Simulation summary

Within DFT-r2SCAN, an O atom (bonded to 2 In and 1 Ga; 2.37 Å from the defect) at an O vacancy holding one H (charge -1; as H on metal; the missing O was bonded to 3 In and 1 Ga; nearest metals Ga at 1.7 Å, In at 2.0 Å, In at 2.4 Å, In at 2.7 Å and In at 2.9 Å) in amorphous In-Ga oxide (In:Ga = 1:1) (remark: such values missed their lab check; a learned potential made the glass; the structure isn't a minimum in HSE06; it may ionize in a larger cell; metals trap two of the electrons, and in HSE06 such forms are almost never as stable as charge +1) is found to have a ¹⁷O C_Q of 5.22 MHz and an electric field gradient asymmetry parameter of 0.38.
Within DFT-r2SCAN, an O atom (bonded to 3 Ga and 1 Zn at 1.88 to 2.35 Å) in amorphous ternary oxide containing gallium and zinc in a mole ratio of 5 to 1 (sample 7, generated by quenching, no defect introduced) (remark: such values missed their lab check; a learned potential made the glass) is found to have a ¹⁷O C_Q of 4.23 MHz and an electric field gradient asymmetry parameter of 0.40.
An O atom (bonded to 2 In and 1 Ga; 2.34 Å from the defect) at an O vacancy (charge +2; the missing O was bonded to 2 In and 1 Ga; nearest metals In at 2.1 Å, Ga at 2.2 Å, In at 2.5 Å, In at 2.9 Å and In at 3.1 Å) in amorphous In-Ga oxide (In:Ga = 1:2) was studied in LAK on r²SCAN geometries (remark: such values missed their lab check; a learned potential made the glass; includes a lasting rearrangement of the glass), where its ¹⁷O C_Q equals 5.41 MHz.
An O atom (neighbours Ga at 1.83 Å (which has 5 O), Ga at 1.92 Å (4 O), Zn at 1.99 Å (5 O); 2.48 Å from the defect) at interstitial H (charge -1; as H on metal; nearest metals Ga at 1.7 Å, Ga at 1.8 Å, Zn at 2.7 Å, Zn at 3.0 Å and Ga at 3.1 Å) in amorphous Ga-Zn oxide (Ga:Zn = 2:1) was studied in DFT-r2SCAN (remark: such values missed their lab check; a learned potential made the glass; usually not the lowest form at this charge), where its ¹⁷O C_Q equals 4.74 MHz and its electric field gradient asymmetry parameter equals 0.29.
An O atom (bonded to 3 In and 1 Zn; 3.69 Å from the defect) at interstitial H (charge +1; as a hydroxyl; nearest metals Zn at 2.4 Å, In at 2.6 Å, In at 2.7 Å, In at 3.0 Å and In at 3.1 Å) in amorphous ternary oxide containing indium and zinc in a mole ratio of 5 to 1 was studied in HSE06 on r²SCAN geometries (remark: such values missed their lab check; a learned potential made the glass), where its ¹⁷O C_Q equals 3.79 MHz.
Within DFT-r2SCAN, an O atom (bonded to 3 Ga at 1.84 to 1.92 Å) in amorphous In-Ga oxide (In:Ga = 1:5) (defect-free, quenched sample 3) (remark: such values missed their lab check; a learned potential made the glass) is found to have a ¹⁷O C_Q of 7.16 MHz and an electric field gradient asymmetry parameter of 0.27.
Within DFT-r2SCAN, an O atom (bonded to 1 In and 3 Zn; 2.87 Å from the defect) at interstitial H (charge -1; as H on metal; nearest metals Zn at 1.6 Å, Zn at 1.9 Å, In at 2.2 Å, Zn at 3.0 Å and Zn at 3.1 Å) in amorphous ternary oxide containing indium and zinc in a mole ratio of 1 to 3 (remark: such values missed their lab check; a learned potential made the glass; usually not the lowest form at this charge) is found to have a ¹⁷O C_Q of 1.08 MHz and an electric field gradient asymmetry parameter of 0.72.
Within HSE06 on r²SCAN geometries, an O atom (bonded to 4 In; 3.54 Å from the defect) at interstitial H (charge +1; as a hydroxyl; nearest metals Ga at 2.5 Å, In at 2.7 Å, Zn at 2.8 Å, Ga at 3.1 Å and In at 3.1 Å) in a-InGaZnO (In:Ga:Zn = 3:2:1) (remark: such values missed their lab check; a learned potential made the glass; includes a lasting rearrangement of the glass) is found to have a ¹⁷O C_Q of -3.50 MHz.